{"compound": "F solute at the Σ5(310)[001] STGB in bcc Ta", "system": "one solute per 1.04 nm² of boundary area", "method": "GGA-PBEsol", "remark": "the same calculation in r2SCAN missed its lab check", "segregation energy at the most stable site, relative to an interstitial site in bulk Ta (negative = favorable segregation) [eV]": -1.17}